First-principles data

Q: What does PBEsol give for γ-Nb4N3 [I4/mmm]?
A: The mean density of states in a window of roughly ±0.4 eV centred on EF is 0.400 states/eV per atom.

Q: What does HISS give for nitrogen at the oxygen position in Ni₃AuO [#221] (1 in 7)?
A: The mean density of states in a window of roughly ±0.4 eV centred on EF is 0.365 states/eV per atom.

Task: estimate the BEEF-vdW result for Ag3Zn3Al [P63/m].
Answer: mean density of states in a window of roughly ±0.4 eV centred on EF 0.250 states/eV per atom

Q: What does PBEsol give for InGa₃AsBiSb₂ [#42]?
A: The mean density of states in a window of roughly ±0.4 eV centred on EF is 0.087 states/eV per atom and the mixing enthalpy with respect to Pmm2 InGa₃AsSb₃ and Pmm2 InGa₃AsBi₃ is 3.148 meV/atom.

Q: What does HSE06 give for Co substituting for Rh (site 1 of 2) in Ti6Rh7Al16 [Fm-3m] (1 in 7)?
A: The mean density of states in a window of roughly ±0.4 eV centred on EF is 0.443 states/eV per atom.

Q: What does r²SCAN give for a neutral magnesium vacancy in MgPtAu₆ [#12] (32-atom cell)?
A: The mean density of states in a window of roughly ±0.4 eV centred on EF is 0.321 states/eV per atom.

Q: What does PBEsol give for hafnium at the zirconium position in ScZrAl [#107] (1 in 9)?
A: The mean density of states in a window of roughly ±0.4 eV centred on EF is 0.841 states/eV per atom.

Task: estimate the BEEF-vdW result for iron at the rhodium position (site 1 of 3) in Sc₂Ir₃Rh₃B₄ [#10] (1 in 6).
Answer: mean density of states in a window of roughly ±0.4 eV centred on EF 0.386 states/eV per atom, spin polarisation of the electronic states near the Fermi level 9.65 %, total spin moment per cell 1.032 μ_B and maximum spin magnetic moment on a single atom 0.175 μ_B

Task: estimate the r²SCAN result for In substituting for Ge (site 7 of 10) in Ge5SiC [Imm2] (10% In) (remark: doubtful).
Answer: mean density of states in a window of roughly ±0.4 eV centred on EF 0.134 states/eV per atom

Q: What does HSE06 give for a neutral phosphorus vacancy (site 2 of 2) in Sc₅ZrP₆ [#12] (36-atom cell)?
A: The mean density of states in a window of roughly ±0.4 eV centred on EF is 0.212 states/eV per atom.

Task: estimate the HISS result for Ba₂Ag₃In₄Ga [#21].
Answer: mean density of states in a window of roughly ±0.4 eV centred on EF 0.460 states/eV per atom

Q: What does PBEsol give for ordered Sr₀.₇Ca₀.₃ [#2]?
A: The mean density of states in a window of roughly ±0.4 eV centred on EF is 1.337 states/eV per atom.

Task: estimate the r²SCAN result for bismuth at the calcium position in dicalcium cuprate [#71] (1 in 10).
Answer: mean density of states in a window of roughly ±0.4 eV centred on EF 0.180 states/eV per atom

Q: What does HSEsol give for Ni₇Ag₂ [#162]?
A: The mean density of states in a window of roughly ±0.4 eV centred on EF is 0.346 states/eV per atom, the spin polarisation of the electronic states near the Fermi level is -48.43 % and the maximum spin magnetic moment on a single atom is 0.919 μ_B.

Q: What does SG4 give for La₂CuIn₇ [#99]?
A: The mean density of states in a window of roughly ±0.4 eV centred on EF is 0.426 states/eV per atom.

Task: estimate the SG4 result for a neutral zirconium-on-nickel antisite in ZrNiGe₂ [#129] (32-atom cell).
Answer: mean density of states in a window of roughly ±0.4 eV centred on EF 0.541 states/eV per atom

Q: What does r2SCAN+rVV10 give for palladium at the copper position in TiIr₂Cu [#123] (1 in 8)?
A: The mean density of states in a window of roughly ±0.4 eV centred on EF is 0.686 states/eV per atom.

Q: What does HSE06 give for tin at the germanium position in Ca₂Cu₃Ge [#194] (1 in 6)?
A: The mean density of states in a window of roughly ±0.4 eV centred on EF is 0.341 states/eV per atom.

Q: What does HSE06 give for PuGa₃ [#194] (remark: not the ground state)?
A: The mean density of states in a window of roughly ±0.4 eV centred on EF is 0.318 states/eV per atom, the spin polarisation of the electronic states near the Fermi level is 10.34 % and the maximum spin magnetic moment on a single atom is 4.747 μ_B.

Task: estimate the r²SCAN result for copper at the nickel position in MnNiN₂ [#122] (1 in 8).
Answer: mean density of states in a window of roughly ±0.4 eV centred on EF 0.677 states/eV per atom

Q: What does HSE06 give for a neutral Pt-on-W antisite (next to 4 Ni and 8 W) in W6PtNi [P4/mmm] (32-atom cell)?
A: The mean density of states in a window of roughly ±0.4 eV centred on EF is 0.551 states/eV per atom.

Task: estimate the AM05 result for a neutral Si vacancy (site 3 of 8) in Sn3Si8C3 [Cm] (42-atom cell).
Answer: mean density of states in a window of roughly ±0.4 eV centred on EF 0.253 states/eV per atom

Task: estimate the HSE06 result for cobalt distannide [#140].
Answer: mean density of states in a window of roughly ±0.4 eV centred on EF 0.318 states/eV per atom

Task: estimate the HSE06 result for BaPtSn₃ [#42].
Answer: mean density of states in a window of roughly ±0.4 eV centred on EF 0.323 states/eV per atom

Task: estimate the MS2 result for MoBr₂Cl₂ [#12].
Answer: mean density of states in a window of roughly ±0.4 eV centred on EF 0.344 states/eV per atom, spin polarisation of the electronic states near the Fermi level 89.48 % and maximum spin magnetic moment on a single atom 0.843 μ_B

Q: What does optB86b-vdW give for HfGe2 [C2/c]?
A: The mean density of states in a window of roughly ±0.4 eV centred on EF is 0.291 states/eV per atom.

Q: What does r²SCAN give for a neutral Ga vacancy (next to 1 N) in Ga3N2P [P3m1] (24-atom cell)?
A: The mean density of states in a window of roughly ±0.4 eV centred on EF is 0.176 states/eV per atom.

Q: What does PBEsol give for TiIrPdCu [#216]?
A: The mean density of states in a window of roughly ±0.4 eV centred on EF is 0.389 states/eV per atom.

Task: estimate the SOGGA result for ScZr₁₂Zn₃ [#123].
Answer: mean density of states in a window of roughly ±0.4 eV centred on EF 1.080 states/eV per atom

Task: estimate the HSE06 result for WPd₇ [#139].
Answer: mean density of states in a window of roughly ±0.4 eV centred on EF 0.530 states/eV per atom

Task: estimate the PBEsol result for a neutral titanium vacancy in YTiPt₆ [#123] (32-atom cell).
Answer: mean density of states in a window of roughly ±0.4 eV centred on EF 0.626 states/eV per atom

Task: estimate the PBEsol result for AgGa6 [P4/mmm].
Answer: mean density of states in a window of roughly ±0.4 eV centred on EF 0.363 states/eV per atom